Computed values

compound & case & method & remark & result \\
\hline
a-InGaZnO4 (low density, 5.24 g/cc) & Ga atom (bonded to 4 O; 3.37 Å from the defect) at an O vacancy (charge 0; the missing O was bonded to 2 In and 2 Zn; nearest metals In at 1.7 Å, Zn at 1.9 Å, In at 2.1 Å, Zn at 2.1 Å and Ga at 3.4 Å) & HSE06 on r2SCAN geometries & such values missed their lab check; a learned potential made the glass & quadrupole coupling C_Q of ⁷¹Ga 24.2 MHz \\
In-Ga-Zn oxide (amorphous, 1:2:1 metal atomic ratio) & Ga atom (bonded to 5 O; to 6 O without the defect; 3.79 Å from the defect) at interstitial H (charge -1; as a hydroxyl; nearest metals Ga at 2.5 Å, Ga at 2.6 Å, Ga at 2.6 Å, Ga at 2.6 Å and In at 2.6 Å) & LAK on r2SCAN geometries & such values missed their lab check; a learned potential made the glass; metals trap two of the electrons, and in HSE06 such forms are almost never as stable as charge +1 & quadrupole coupling C_Q of ⁷¹Ga 16.6 MHz \\
In-Ga-Zn oxide (amorphous, 1:3:2 metal atomic ratio) & Ga atom (bonded to 5 O; 2.85 Å from the defect) at an O vacancy holding one H (charge -1; as H on metal; the missing O was bonded to 3 Ga and 1 Zn; nearest metals Ga at 2.0 Å, Ga at 2.2 Å, Ga at 2.4 Å, Zn at 2.4 Å and Ga at 3.0 Å) & HSE06 on r2SCAN geometries & such values missed their lab check; a learned potential made the glass; it may ionize in a larger cell; metals trap two of the electrons, and in HSE06 such forms are almost never as stable as charge +1; includes a lasting rearrangement of the glass; the sign means little, as η is near 1 & quadrupole coupling C_Q of ⁷¹Ga 15.7 MHz \\
amorphous Ga2O3 & Ga atom (bonded to 5 O; to 4 O without the defect; 2.56 Å from the defect) at interstitial H (charge -1; as a hydroxyl; nearest metals Ga at 2.6 Å, Ga at 2.6 Å, Ga at 2.8 Å, Ga at 2.9 Å and Ga at 3.1 Å) & HSE06 on r2SCAN geometries & such values missed their lab check; a learned potential made the glass; metals trap two of the electrons, and in HSE06 such forms are almost never as stable as charge +1; includes a lasting rearrangement of the glass & quadrupole coupling C_Q of ⁷¹Ga -17.1 MHz \\
a-InGaO (In:Ga = 3:1) & Ga atom (bonded to 4 O; 3.00 Å from the defect) at an O vacancy (charge 0; the missing O was bonded to 2 In and 1 Ga; nearest metals Ga at 1.6 Å, In at 2.2 Å, In at 2.6 Å, Ga at 3.0 Å and In at 3.6 Å) & HSE06 on r2SCAN geometries & such values missed their lab check; a learned potential made the glass; the sign means little, as η is near 1 & quadrupole coupling C_Q of ⁷¹Ga 11.3 MHz \\
amorphous Ga-Zn oxide (Ga:Zn = 1:5) & Ga atom (bonded to 4 O at 1.80 to 1.87 Å) (the higher in coupling of 2 such), defect-free, quenched sample 1 & HSE06 on r2SCAN geometries & such values missed their lab check; a learned potential made the glass & quadrupole coupling C_Q of ⁷¹Ga 16.3 MHz \\
In-Ga-Zn oxide (amorphous, 2:1:1 metal atomic ratio) & Ga atom (bonded to 4 O at 1.80 to 1.86 Å), no defects, quench #1 & LAK on r2SCAN geometries & such values missed their lab check; a learned potential made the glass; the sign means little, as η is near 1 & quadrupole coupling C_Q of ⁷¹Ga 14.4 MHz \\
a-InGaO (In:Ga = 1:5) & Ga atom (neighbours O at 1.84, 1.89, 1.96, 2.00 and 2.03 Å; nearest metal Ga at 3.07 Å; 2.43 Å from the defect) at interstitial H (charge +1; as a hydroxyl; nearest metals Ga at 2.3 Å, Ga at 2.4 Å, Ga at 2.5 Å, Ga at 2.8 Å and Ga at 3.4 Å) & HSE06 on r2SCAN geometries & such values missed their lab check; a learned potential made the glass; includes a lasting rearrangement of the glass & quadrupole coupling C_Q of ⁷¹Ga -18.6 MHz; field-gradient asymmetry η 0.64 \\